Simulation summary

[GGA-PBEsol] intermetallic Ti4Co7Ni in No. 10: density of states within about 0.4 eV of the Fermi level = 1.382 states/eV per atom, shear modulus (Hill average) = 119.4 GPa, Young's modulus (Hill average) = 304.9 GPa, highest zone-centre vibration of the computed cell = 397.9 cm⁻¹, Poisson's ratio (Hill average) = 0.277, longitudinal speed of sound in a polycrystal = 7.049 km/s
[GGA-PBEsol] palladium platinum arsenide (Pd3PtAs8) in No. 148: density of states within about 0.4 eV of the Fermi level = 0.190 states/eV per atom, shear modulus (Hill average) = 67.28 GPa, Young's modulus (Hill average) = 173.2 GPa, highest zone-centre vibration of the computed cell = 267.9 cm⁻¹, energy of mixing from PtAs2 and PdAs2 in the Pa-3 structure = 0.800 meV/atom, Poisson's ratio (Hill average) = 0.287
[DFT-LDA] intermetallic Ca3Pd6SnPb2 in No. 71: density of states within about 0.4 eV of the Fermi level = 0.471 states/eV per atom
[MGGAC] intermetallic Cr8MgGa in No. 2: density of states within about 0.4 eV of the Fermi level = 0.729 states/eV per atom
[DFT-LDA] vanadium molybdenum ruthenium nitride (V2MoRuN2) in No. 5: density of states within about 0.4 eV of the Fermi level = 0.680 states/eV per atom
[MS1] calcium tungsten nitride (Ca3W2N6) in No. 139: density of states within about 0.4 eV of the Fermi level = 0.080 states/eV per atom
[HSE06 hybrid DFT] intermetallic V4Ir6AlIn in No. 139: density of states within about 0.4 eV of the Fermi level = 0.632 states/eV per atom
[r2SCAN meta-GGA] yttrium nickel tin germanide (Y2Ni8SnGe) in No. 71: density of states within about 0.4 eV of the Fermi level = 0.709 states/eV per atom, highest zone-centre vibration of the computed cell = 314.7 cm⁻¹, energy of mixing from YNi4Sn and YNi4Ge in the Cmmm structure = 6.932 meV/atom
[GGA-PBEsol] FeHfSb2 in P-3m1: density of states within about 0.4 eV of the Fermi level = 0.620 states/eV per atom, highest zone-centre vibration of the computed cell = 258.0 cm⁻¹
[r2SCAN meta-GGA] CaIn2Bi in C2/m: density of states within about 0.4 eV of the Fermi level = 0.413 states/eV per atom
[r2SCAN+rVV10] intermetallic Nb5Co in No. 123: density of states within about 0.4 eV of the Fermi level = 1.053 states/eV per atom
[SG4] intermetallic Ta5Ni in No. 10: density of states within about 0.4 eV of the Fermi level = 1.005 states/eV per atom
[rVV10] Hf3MoSSe5Te2 in No. 6: density of states within about 0.4 eV of the Fermi level = 0.484 states/eV per atom, energy of mixing from Mo4SSe5Te2 and Hf4SSe5Te2 in the Pm structure = 26.89 meV/atom
[r2SCAN+SOC] intermetallic CaIn2Zn3 in No. 123 (remark: doubtful): density of states within about 0.4 eV of the Fermi level = 0.335 states/eV per atom
[optB86b-vdW] strontium iridium platinum carbide (Sr2IrPtC2) in No. 47: density of states within about 0.4 eV of the Fermi level = 0.406 states/eV per atom
[r2SCAN-L] Ti3Ni2PdGe3 in Amm2: density of states within about 0.4 eV of the Fermi level = 0.684 states/eV per atom, energy of mixing from TiPdGe and TiNiGe in the P-62m structure = 4.128 meV/atom